orthorhombic antimony(III) selenide (Pnma, orthorhombic), F at the Se position (F_Se), 4c site, 3-fold coordinated by antimony, average site–Sb distance 2.87 Å by HSE06 → nearest-neighbour distance d_NN of F (neighbour: Sb), charge +1 1.99 Å, displacement of F from the lattice site in charge state +1 0.68 Å, nearest-neighbour distance d_NN of F (neighbour: Sb), charge -1 1.98 Å, displacement of F from the lattice site in charge state -1 1.16 Å
stibnite (antimony(III) sulfide), F at the S position (F_S), 4c site, 3-fold coordinated by antimony, average site–Sb distance 2.75 Å by r2SCAN+rVV10 → nearest-neighbour distance d_NN of F (neighbour: Sb), charge +1 2.01 Å, displacement of F from the lattice site in charge state +1 0.55 Å, nearest-neighbour distance d_NN of F (neighbour: Sb), charge -1 2.01 Å, displacement of F from the lattice site in charge state -1 1.08 Å